Computed values

With r2SCAN molecular dynamics, we obtain for one impact of a neutral 15 eV He atom on clean (100)-oriented tungsten surface (incident along the normal, on a line that passes 1.86 Å from W at the top and 1.99 Å from W at the top, slab at 0 K) (remark: not checked against measurements; one trajectory, not a mean) a number of broken bonds remaining in the slab of 0.00.
With optB88-vdW//rev-vdW-DF2, we obtain for acac adsorbed on Co/Si-terminated CoSi(100) (acac: acetylacetonate) (remark: the same calculation in rev-vdW-DF2 missed its lab check) an E_form (ref. CH4(g), H2O(g), H2(g)) of 3.46 eV.
With r2SCAN+rVV10, we obtain for the reaction N-H* + SiMe3(NMe2) → N-SiMe2(NMe2)* + CH4 (first ligand exchange) on β-Si3N4(0001) with 6.0 NH2 and 6.0 NH per nm² (1.50 nm² cell) a transition-state Bader charge of the reacting N atom of -1.83 e, a transition-state Bader charge of the reacting H atom of 0.43 e, a transition-state Bader charge of the reacting Si atom of 3.01 e and a transition-state Bader charge of the reacting C atom of -0.45 e.
Calculations on anatase TiO2 with 1 Ti replaced by Sn in a supercell of 8 formula units ((001)-oriented film under +2% biaxial strain, space group P2) with DD-PBE0 on r2SCAN+rVV10 geometries (remark: not checked against measurements) yield a theoretical energy band gap of 3.5 eV.